calcium gallium sulfide (CaGa2S4) (Fddd), sulfur-on-gallium antisite (SGa), site 32h at 0.12 0.26 0.75, in the growth that favours it most by r²SCAN with HSE06 band edges -> defect formation energy E^f for a mid-gap Fermi level 2.17 eV
barium germanide (Ba2Ge) (Pnma), potassium atom occupying a barium lattice site (KBa), site 4c at 0.02 0.25 0.17, in the growth that favours it most by r²SCAN with HSE06 band edges -> defect formation energy E^f for a mid-gap Fermi level 0.41 eV